{"compound": "bare amorphous InGaZnO4", "system": "band of the rock of CH3 bonded to Al (mixed with the Al-C stretch of CH3 bonded to Al; the 3rd highest in wavenumber of 4 such; one mode per cell) at the reacting site before the step AlMe2* → AlMe* + Me* (earlier: AlMe3 monomer dissociates at its bond to Me), 1.2 nm² supercell", "method": "r2SCAN+rVV10", "remark": "one small patch, and a learned potential made the glass", "relative contribution of the named vibration to the band [%]": 66}
{"compound": "SiO2(101) (α-cristobalite, 4.9 single silanols/nm²)", "system": "band of the bend of OH bonded to Si (mixed with the Si-O stretch of OH bonded to Si; motion of the slab's own bonds; the lower in wavenumber of 2 such; one mode per cell) at the reacting site before the step O-SiMe3* + AlCl3 → O-AlCl2* + SiMe3Cl (earlier: SiMe3(NMe2) binds at O-H and loses NMe2 as HNMe2), 1.6 nm² supercell", "method": "r2SCAN+rVV10", "relative contribution of the named vibration to the band [%]": 39}
{"compound": "β-Si3N4(0001) covered with NH2 (6.0 nm⁻²) and NH (6.0 nm⁻²)", "system": "band of the rock of NH2 bonded to Si (the 2nd highest in wavenumber of 3 such; one mode per cell) at the reacting site before the step N-H* + N-Hf(NH2)3* → (N)2Hf(NH2)2* + NH3 (earlier: HfCl4 binds at N-H and loses Cl as HCl, then NH3 replaces the grafted group's Cl with NH2, releasing HCl (three times)), 1.5 nm² supercell", "method": "r2SCAN+rVV10", "relative contribution of the named vibration to the band [%]": 66}
{"compound": "hydroxylated monoclinic ZrO2(001), with 7.5 bridging OH per nm²", "system": "band of the symmetric Mo-O stretch of O bonded to Mo and two Zr (mixed with the skeletal bend at Zr bonded to seven O; skeletal bend at Zr bonded to six O; one mode per cell) at the reacting site after the step O-H* + MoO2Cl2 → O-MoO2Cl* + HCl, 1.1 nm² cell", "method": "r2SCAN+rVV10", "remark": "the product may have lower forms; less sure, as it couples to atoms that were held", "relative contribution of the named vibration to the band [%]": 24}
{"compound": "clean Mo(110) surface", "system": "band of the skeletal bend at Si bonded to three F and Mo (mixed with the Mo-F stretch of F bonded to Mo and Si; the lower in wavenumber of 2 such; one mode per cell) at the reacting site before the step F* + SiF3* → SiF4 (earlier: SiF4 dissociates at its bond to F), 1.1 nm² supercell", "method": "r2SCAN+rVV10", "relative contribution of the named vibration to the band [%]": 53}